Calculated properties

[PET-OMAD-S (machine-learned potential)] Cs₂KRbSe₅Te (Cm): shear modulus (Hill average) = 8.52 GPa, Young's modulus (Hill average) = 21.60 GPa, highest zone-centre vibration of the computed cell = 227.7 cm⁻¹, energy of mixing from Cs2KRbTe6 and Cs2KRbSe6 in the Cm structure = -23.14 meV/atom, Poisson's ratio (Hill average) = 0.267, longitudinal speed of sound in a polycrystal = 2.451 km/s
[MACE-MPA-0 (machine-learned potential)] BaBiCu (I4₁md): shear modulus (Hill average) = 20.13 GPa, Young's modulus (Hill average) = 50.33 GPa, elastic constant C11 = 56.41 GPa, elastic constant C12 = 18.09 GPa, elastic constant C13 = 20.21 GPa, elastic constant C33 = 74.78 GPa